Q: What does DFT (r2SCAN) give for Pd2ZrMg (#65) (+1.5% biaxial strain in the (100) plane)?
A: The mean atomic volume is 17.5 Å^3/atom.

Task: estimate the SCAN result for K3BP2 (#15).
Answer: calculated E_gap 2.05 eV